formula  case  functional  remark  result
a shorted capacitor of wurtzite AlN (0001) between Pt(111) electrodes  8 cation planes thick, fcc Pt strained to fit the film, abrupt single-domain model, with 1 N removed and 1 O added for each outermost cation at its top interface, at the top electrode  LDA on r2SCAN+rVV10 geometries  the same calculation in r2SCAN+rVV10 missed its lab check; an electrode reconstructed; includes any change in the interface's bonding  change in the electron barrier on polarization switching (pointing away from the electrode minus toward it) 1.87 eV
a shorted capacitor of polar (Pca21) Hf0.5Zr0.5O2 (001) between Mo(110) electrodes  8 cation planes thick, ordered alloy, bcc Mo strained to fit the film, abrupt single-domain model, polarization counted from cubic fluorite, with Nb in place of all the outermost cations and 1/2 O added for each outermost cation at its top interface, at the top electrode  r2SCAN+rVV10  this method missed its lab check; includes any change in the interface's bonding  change in the electron barrier on polarization switching (pointing away from the electrode minus toward it) 0.34 eV; effective screening length 0.029 Å